Computed values

With G0W0 from r²SCAN+U, we obtain for TiVO4 (space group I41md) (start: r²SCAN+U) a r²SCAN+U-based G₀W₀ fundamental band gap of 1.21 eV, a minimum spin-conserving direct band gap (G0W0 on r2SCAN+U) of 1.22 eV, a conduction band edge spin splitting (G0W0 on r2SCAN+U) of 0.53 eV and an exchange splitting of the valence band maximum from G₀W₀ on top of r²SCAN+U of 1.08 eV.